NdNiSb (space group F-43m)
functional: r2SCAN meta-GGA
remark: 4f levels left out
computed energy gap: 0.50 eV

tetragonal Ca4ScAsS4 (space group P4/nmm, tetragonal)
functional: r2SCAN meta-GGA
elastic shear modulus: 47 GPa
elastic modulus: 113 GPa

orthorhombic Ta4NiH5 (space group F222, orthorhombic)
functional: r2SCAN meta-GGA
bulk modulus K: 208 GPa

antifluorite Be2Si
functional: r2SCAN meta-GGA
net magnetic moment μ: 0.00 μB per atom

trigonal PdCrSe3 (space group P3, trigonal)
functional: r2SCAN+rVV10
crystallographic density Dx: 6.48 g/cc
formation energy with respect to competing phases: 33 meV/atom
atomization energy per atom: 3.82 eV/atom
density of states at the Fermi level: 0.33 per eV per atom

rhombohedral AgPdF3 (space group R-3c, rhombohedral)
functional: r2SCAN meta-GGA
maximum local moment m_max: 1.30 μ_B
saturation magnetization: 0.00 T
energy advantage of parallel spin alignment over the best alternative arrangement: -181 meV per magnetic atom

trigonal MgTiTe (space group P3, trigonal)
functional: r2SCAN+rVV10
cell volume per atom: 27.7 Å^3/atom

trigonal KLiMg2Sb2 (space group P-3m1, trigonal), (01-11) slab
functional: r2SCAN meta-GGA
remark: perhaps lowered by a distortion
E_surf: 0.38 J/m²